formula, case, functional, remark, "reaction energy per added molecule (on going from 3.94 to 4.51 per nm², negative if favourable) [eV]", "reaction energy per added molecule (on going from 4.51 to 5.26 per nm², negative if favourable) [eV]"
bare Cu(100), "ordered monolayer of the thiol C11H24OS (R-SH → RS* + ½ H2, R = 11-hydroxyundecyl)", r2SCAN+rVV10 on rev-vdW-DF2 geometries, "not checked against measurements; without the metal adatoms that real thiolates bind; a small difference, which magnifies errors", -2.1, -2.7